Simulation summary

Crystal  Functional  Remark  Thermochemical threshold energy at 0 K [eV]
gas-phase dissociative ionization e⁻ + W(O)Me → WMe⁺ + O + 2 e⁻  B2GP-PLYP-D3(BJ)//ωB97X-D3(BJ)  not checked against measurements  14.76